Crystal & Symmetry & Functional & Bulk modulus B [GPa] \\
\hline
HfTi$_3$N$_4$ & I4/mmm, tetragonal & r²SCAN & 287 \\